Compound  Symmetry  System  Functional  Result
CdAuSb  P6_3mc, hexagonal  -  DFT-PBEsol  volume 23 Å³/atom
Ca2CoZn2  Immm, orthorhombic  -  PBEsol+DMFT  largest lasting moment of a d shell in the paramagnet 0.318 μB; largest instantaneous moment of a d shell 1.328 μB; mass enhancement of the quasiparticles 1.371
ScV2Si4  I4/mmm, tetragonal  at 8 GPa  DFT-PBEsol  volume 13 Å³/atom
Ag7Al  Fmmm, orthorhombic  -  DFT-PBEsol  bulk modulus 120 GPa
Eu2Zn7Al  P-4m2  -  DFT (r2SCAN)  net moment 1.4 μB/atom
ordered Ga0.25Sc0.25Al0.5N  I-4m2, tetragonal  -  DFT (r2SCAN)  hole mass (harmonic mean over directions) 0.447 m_e
CSe2 (carbon diselenide)  P-3m1, trigonal  -  RPA@r2SCAN  energy of formation 1.5 eV/atom
Nb3TiSi2Sn2  P3m1, trigonal  -  DFT-PBEsol  volume 19 Å³/atom